Computed values

(0001)-oriented β-Si<sub>3</sub>N<sub>4</sub> with 6.0 NH<sub>2</sub> and 6.0 NH surface species per nm², band of the symmetric N-H stretch of weakly hydrogen-bonded NH2 bonded to Si (2 modes per cell) at the reacting site after the step N-H* + Mo(NtBu)2(NMe2)2 → N-Mo(NtBu)2(NMe2)* + HNMe2, 1.5 nm² supercell by r²SCAN+rVV10 (remark: such values missed their lab check in r2SCAN+rVV10; the product may have lower forms) -> intensity-weighted centroid of the harmonic frequencies 3472 1/cm, harmonic band position after H → D exchange 2511 1/cm
alpha-cristobalite SiO<sub>2</sub> (101) surface carrying 4.9 × 10¹⁴ single silanols/cm², loss peak (mostly the O-H stretch of hydrogen-bonded OH bonded to Si) in the infrared difference spectrum (after less before, reacting groups only, field normal to the surface, 20 cm-1 line width) of the step Hf-O-H* + SiMe3(NMe2) → Hf-O-SiMe3* + HNMe2 (earlier: HfCl4 binds at O-H and loses Cl as HCl, then H2O replaces the grafted group's Cl with OH, releasing HCl (three times)), 1.6 nm² supercell by r²SCAN+rVV10 (remark: such values missed their lab check in r2SCAN+rVV10; the product may have lower forms) -> wave number (harmonic) 3333 1/cm
α-Al<sub>2</sub>O<sub>3</sub>(0001) (hydroxylated, bridging OH: 15.3 nm⁻²), band of the symmetric Si-C stretch of CH3 bonded to Si (one mode per cell) at the reacting site after the step O-H* + SiMe3Cl → O-SiMe3* + HCl, 1.4 nm² supercell by HSE06-D3(BJ) (remark: such values missed their lab check in r2SCAN+rVV10; the product may have lower forms; less sure, as it couples to atoms that were held) -> wave number (harmonic) 649 1/cm
Ru(0001) with 0.25 ML of O in hcp hollows, (2×2), band of the Al-C stretch of CH3 bonded to Al and Ru (mixed with the Al-O stretch of O bonded to Al and three Ru; the higher in wavenumber of 2 such; one mode per cell) at the reacting site after the step AlMe3 → AlMe2* + Me*, 1.0 nm² supercell by r²SCAN+rVV10 (remark: such values missed their lab check in r2SCAN+rVV10; the product may have lower forms) -> wave number (harmonic) 590 1/cm
clean Si(111) surface in its 2×2 reconstruction with adatoms, band of the symmetric Si-Cl stretch of Cl bonded to Si (mixed with the Si-Si stretch of SiH bonded to two Cl and Si; one mode per cell) at the reacting site after the step SiH2Cl2(g) → SiHCl2* + H* (at an adatom and the nearest rest atom (bare Si and bare Si)), 1.5 nm² supercell by PBEsol (remark: the product may have lower forms) -> wave number (harmonic) 524 1/cm
zinc-blende GaP [F-43m], Cd on Ga's site next to N on P's site, charge -1, C3v symmetry, local vibrational mode: the highest of 2, 2-fold degenerate by r2SCAN -> wave number within the harmonic approximation 545 1/cm, harmonic mode frequency ω (64-site supercell, Brillouin zone sampled at one point) 549 1/cm, harmonic LVM frequency (defect nitrogen as ¹⁵N instead of ¹⁴N) 528 1/cm
GaN (gallium nitride), nearest-neighbor N<sub>i</sub>–P<sub>N</sub> pair, charge +1, C1 symmetry, local vibrational mode: the highest of 6 found about its light atoms by PBEsol at r²SCAN's lattice -> wave number within the harmonic approximation 766 1/cm
amorphous InGaZnO<sub>4</sub> with a surface OH density of 6.9 nm⁻², gain peak (mostly the wag of CH2 bonded to C and Zn) in the infrared difference spectrum (after less before, reacting groups only, field normal to the surface, 20 cm-1 line width) of the step O-H* + ZnEt2 → O-ZnEt* + C2H6, 1.2 nm² supercell by r²SCAN+rVV10 (remark: such values missed their lab check in r2SCAN+rVV10; one small patch, and a learned potential made the glass; noisy force constants; the product may have lower forms) -> wave number (harmonic) 1190 1/cm
4H-SiC [P63mc], Ga on Si's site next to Mg on Si's site, 4H polytype, charge -1, Cs symmetry, local vibrational mode: the highest of 3, mostly of atoms other than the defect's Mg, in a phonon gap by PBEsol at r²SCAN's lattice (remark: its lab check passed, but had no case like this; the ground state's spin is unsure) -> wave number within the harmonic approximation 680 1/cm
hydroxylated monoclinic HfO2(-111), with 2.3 terminal OH and 2.3 bridging OH per nm², band of the bend of OH bonded to two Hf (the 3rd highest in wavenumber of 4 such; one mode per cell) at the reacting site after the step O-H* + RuCp2 → O-Ru(C5H5)* + CpH, 1.3 nm² cell by PBEsol (remark: such values missed their lab check in r2SCAN+rVV10; the product may have lower forms) -> wave number (harmonic) 796 1/cm
AlN (aluminum nitride), nearest-neighbor N<sub>i</sub>–B<sub>Al</sub> pair, charge +3, Cs symmetry, local vibrational mode: the 4th highest of 5 by r2SCAN (remark: the structure may be metastable in r2SCAN) -> wave number within the harmonic approximation 1017 1/cm, harmonic LVM frequency (defect nitrogen as ¹⁵N instead of ¹⁴N) 1014 1/cm, mode wavenumber in the harmonic approximation (defect B as B-10 rather than B-11) 1035 1/cm
bare Mo(110), band of the antisymmetric deformation of CH3 bonded to three Mo (mixed with the umbrella of CH3 bonded to three Mo; the lower in wavenumber of 2 such; one mode per cell) at the reacting site after the step InMe3 → InMe2* + Me*, 1.1 nm² cell by rev-vdW-DF2 (remark: such values missed their lab check in r2SCAN+rVV10; the product may have lower forms) -> wave number (harmonic) 1244 1/cm